{"formula": "Ni(NH₂SO₃)₂·4H₂O", "sg": "No. 2", "xc": "r²SCAN+U+rVV10", "conduction-band effective mass at 5° from [1−10] [m_e]": 17, "electron effective mass along a direction 18° from the reciprocal axis c* [m_e]": 27}
{"formula": "NpBaK₂S₄", "sg": "No. 10", "xc": "r²SCAN+rVV10", "electron effective mass along the b axis [m_e]": 4.7, "m_e* at 2° from a [m_e]": 11}
{"formula": "OsNa₄N₃", "sg": "No. 9", "xc": "r2SCAN", "electron mass parallel to the a-axis [m_e]": 5.6, "electron effective mass along the b axis [m_e]": 17}
{"formula": "Ti₄Ba₃O₉", "sg": "No. 5", "xc": "r²SCAN+U", "electron effective mass at 4° from the c axis [m_e]": 1.9, "electron effective mass along the b axis [m_e]": 3.3, "electron mass in a direction 4° away from the perpendicular to the b–c plane [m_e]": 24}
{"formula": "C₂H₃AgN₆O₂", "sg": "No. 14", "xc": "r²SCAN+rVV10", "electron mass in a direction 6° away from the perpendicular to the b–c plane [m_e]": 2.6, "electron effective mass along the b axis [m_e]": 2.7, "electron effective mass at 6° from the c axis [m_e]": 7.0}
{"formula": "Na2MoCl6", "sg": "R-3", "xc": "r²SCAN+U+rVV10", "in-plane electron effective mass m*_ab [m_e]": 2.5, "electron mass parallel to the c-axis [m_e]": 3.2}
{"formula": "Mo₃SeBr₇", "sg": "No. 156", "xc": "r²SCAN+U+rVV10", "in-plane electron effective mass m*_ab [m_e]": 0.87, "electron mass parallel to the c-axis [m_e]": 6.0}
{"formula": "C₆H₂₄B₂CrN₂", "sg": "No. 15", "xc": "r²SCAN+rVV10", "m_e* at 9° from a [m_e]": 4.9, "electron effective mass along the b axis [m_e]": 15, "electron effective mass along a direction 9° from the reciprocal axis c* [m_e]": 22}
{"formula": "TbDyO₂CN₂", "sg": "No. 156", "xc": "r2SCAN", "in-plane electron effective mass m*_ab [m_e]": 0.62, "electron mass parallel to the c-axis [m_e]": 1.3}
{"formula": "CuInP₂Se₆ (copper indium phosphorus selenide)", "sg": "No. 163", "xc": "r²SCAN+rVV10", "in-plane electron effective mass m*_ab [m_e]": 0.16, "electron mass parallel to the c-axis [m_e]": 0.34}
{"formula": "LuNaP₂S₆", "sg": "No. 2", "xc": "r2SCAN", "m_e* at 42° from the (010) plane normal [m_e]": 0.63, "electron effective mass at 42° from the c axis [m_e]": 1.6, "m_e* at 3° from a [m_e]": 2.6}
{"formula": "C₇H₁₅BF₃N₃O₃S", "sg": "No. 2", "xc": "r²SCAN+rVV10", "conduction-band effective mass at 22° from [011] [m_e]": 5.3, "m_e* at 9° from a [m_e]": 17}
{"formula": "Ni₃VMg₂Sb₃", "sg": "No. 9", "xc": "r2SCAN", "conduction-band effective mass at 2° from [101] [m_e]": 2.3, "electron effective mass along the b axis [m_e]": 2.5, "conduction-band effective mass at 2° from [10−1] [m_e]": 2.6}
{"formula": "ordered Cd₀.₅Zn₀.₅Se", "sg": "No. 62", "xc": "r²SCAN+rVV10", "electron effective mass along the b axis [m_e]": 0.11, "electron mass parallel to the c-axis [m_e]": 0.12, "electron mass parallel to the a-axis [m_e]": 0.12}
{"formula": "C₇H₃N₄I", "sg": "No. 4", "xc": "r²SCAN+rVV10", "m_e* at 7° from a [m_e]": 4.6, "electron effective mass along a direction 7° from the reciprocal axis c* [m_e]": 12, "electron effective mass along the b axis [m_e]": 17}
{"formula": "CaNi₂V₂O₁₈P₄", "sg": "No. 26", "xc": "r²SCAN+U", "electron mass parallel to the a-axis [m_e]": 15}